Simulation summary

According to HSE06+D3(BJ), the titanium molybdenum sulfide TiMoS₄ (R3m) (-1.6% uniaxial deformation along [11̄00]) has a volume of 17.0 Å³/atom.